Computed values

Zr5Ni3 (P4/mmm) / GGA-PBEsol / volume 17.5 Å³/atom